Simulation summary

When the reaction AlH(hfac)* → AlH* + hfac* on Cu(111) (hfac: hexafluoroacetylacetonate) is calculated with rev-vdW-DF2 (remark: a much lower path may exist), the Al-O distance in the transition state (breaking bond) is 4.12 Å, the magnitude of the transition state's imaginary frequency (rigid slab) is 41 cm-1, the net Bader charge on the adsorbate in the transition state is -0.27 e and the zero-point correction to the forward barrier is -0.11 eV.